formula; symmetry; case; theory; remark; result
bare α-quartz SiO2(0001), closed by siloxane bridges; -; etch step (*O)4Si + HCl(g) → (*O)3SiCl + *OH (HCl breaking the Si-O back bond), 1.44 nm² cell; r2SCAN+rVV10; the saddle may be that of another motion; "ZPE correction to the activation energy from the adsorbed state 0.10 eV; vibrational zero-point correction to the saddle-point energy relative to the infinitely separated reactants 0.13 eV"
HfO2; Pca21; complex of an Y-for-Hf substitution and a H interstitial, charge 0, C1 symmetry, local vibrational mode: the 2nd highest of 2, a bend or wag of H across its bond to O; r²SCAN; -; change in harmonic vibrational frequency on ¹⁸O labelling of one ¹⁶O lying 0.97 Å from the H of the defect -2.1 cm⁻¹
t-ZrO2 (P42/nmc) with 3.12% N on the anion sites and 1.56% compensating O vacancies (per O site); -; lattice-matched to the (111) plane of the polar phase at -2% biaxial strain, in its own lowest-energy orientation, Zr32O61N2 supercell; LDA; the same calculation in r2SCAN+rVV10 missed its lab check; energy relative to the polar o-phase (Pca2_1) film -25.8 meV per formula unit
amorphous La2O3; -; reaction La-O + H2 → La-H + H-O of one molecule with one La-O bond, at one 2.41 Å bond picked as typical, with the attacked La bonded to 7 O, and the leaving O to 3 La at angles of 104° and 122° to the bond; r2SCAN+rVV10; "barely checked against measurements; a learned potential made the glass; other bonds change too; probably about 0.2 eV too low, to judge by coupled cluster on molecules; the search is unsure in glasses with a metal; the attacked bond doesn't fully break; includes a lasting rearrangement of the glass; the product is barely a minimum"; energy of the transition state with respect to the separated reactants (free molecule and glass) 0.96 eV
4H-SiC; P63mc; complex of a Mg-for-Si substitution and a C vacancy defect, 4H polytype, charge 0, Cs symmetry, local vibrational mode: the highest of 3, mostly of atoms other than the defect's Mg, in a phonon gap; r²SCAN; its lab check passed, but had no case like this; "harmonic vibrational frequency 699 cm⁻¹; harmonic vibrational wavenumber after ²⁴Mg → ²⁶Mg substitution of the defect Mg atom 698 cm⁻¹; harmonic LVM frequency ω with ¹³C instead of ¹²C at one C neighbor 2.10 Å from the defect Mg atom 684 cm⁻¹"
the reaction Mo(N(CH3)2)4* → Mo(CH3NCH2)(N(CH3)2)3* + H* on Mo(110) precovered with 14.3 Zn per nm²; -; 1.75 nm² cell; r2SCAN+rVV10//rev-vdW-DF2; "the same calculation in rev-vdW-DF2 missed its lab check on clean surfaces' barriers; the barrier may be too high, as the path starts above the reactants' lowest state"; "activation energy (Ea) relative to the adsorbed reactant state 1.05 eV; apparent activation energy relative to the gas-phase reactant -0.07 eV"
clean Pt(111) surface; -; "surface Pt atom (bonded to 9 Pt, and to C of the adsorbate; 0.2 Å above the adsorbate-free surface's top heavy atom) beside intact adsorbed pyridine, adsorbed at a surface density of 0.94 × 10¹⁴ per cm²"; r2SCAN ΔSCF on r2SCAN+rVV10 geometries; its lab check passed, but had no case like this; "binding energy of the Pt 4f7/2 photoemission line (zero at the Fermi level, calibrated using one measured line) 71.31 eV; ΔEB(Pt 4f7/2) relative to the substrate line 0.24 eV; initial-state Pt 4f7/2 chemical shift referenced to the substrate signal -0.12 eV; final-state (screening) contribution to the Pt 4f7/2 binding energy shift from the substrate line 0.36 eV"
the reaction O3* → O2* + O* on Rh(211) precovered with 1.7 hfac per nm²; -; 1.78 nm² cell, hfac: hexafluoroacetylacetonate; optB88-vdW//rev-vdW-DF2; "not checked against measurements; it may split as it lands; the layer has a lower arrangement that the search missed; the search may have missed a lower arrangement of the layer"; reaction energy at infinite separation of the adsorbed species -2.65 eV